Computed values

free pair of neutral carbon and iron atoms, most stable electronic state found, E = 0 for the dissociated atoms by scalar-relativistic PBE0 (remark: not checked against measurements) -> V(r = 0.8 Å) 49.52 eV, V(r = 0.9 Å) 25.71 eV, V(r = 1 Å) 12.51 eV, V(r = 1.1 Å) 4.983 eV, V(r = 1.2 Å) 0.667 eV, V(r = 1.3 Å) -1.690 eV